compound & space group & system & functional & remark & result \\
\hline
hexagonal La2O3 & P-3m1 & Hf on La's site next to interstitial O, charge -1, atom: O with 1 Hf at 1.95 Å, 1 O at 2.42 Å and 3 La at 2.52 to 2.53 Å, part of the defect & r2SCAN & - & ground-state Bader charge of O -1.31 e \\
α-Al$_2$O$_3$ & R$\bar{3}$c & complex of gallium incorporated on the aluminum sublattice and chlorine incorporated on the oxygen sublattice, charge state -1 & r2SCAN & - & Bader charge of one O atom 3.0 Å from the defect center -1.64 e; Bader charge of one Al atom 3.2 Å from the defect center 2.50 e; Bader charge of one Al atom 3.4 Å from the defect center 2.52 e; O Bader charge averaged over 2 atoms located 3.6 Å from the center of the defect -1.67 e; O Bader charge averaged over 2 atoms located 3.9 Å from the center of the defect -1.69 e; Bader charge of one O atom 4.1 Å from the defect center -1.68 e \\
low (α) cristobalite SiO$_2$(101) with 4.9 Si-H per nm² & - & surface O atom (bonded to Si, and to O of the adsorbate; 1.3 Å below the adsorbate-free surface's top heavy atom) beside adsorbed atomic O, areal coverage of 0.61 per square nanometer & r2SCAN on r2SCAN+rVV10 geometries & at best metastable, as a reacted form is lower; a bond of the surface opens & ground-state Bader charge of O -0.83 e \\
ordered Hf$_{0.5}$Zr$_{0.5}$O$_2$ & Pc & complex of yttrium incorporated on the hafnium sublattice and tantalum incorporated on the hafnium sublattice, ferroelectric orthorhombic phase with alternating (001) planes of Hf and Zr, q = 0 & r2SCAN & - & Bader charge of one O atom 0.9 Å from the defect center -1.25 e; Bader charge of one O atom 2.1 Å from the defect center -1.33 e; Bader charge of one O atom 2.4 Å from the defect center -1.34 e; Bader charge of one O atom 2.5 Å from the defect center -1.29 e; O Bader charge averaged over 2 atoms located 2.6 Å from the center of the defect -1.32 e; O Bader charge averaged over 2 atoms located 3.1 Å from the center of the defect -1.35 e \\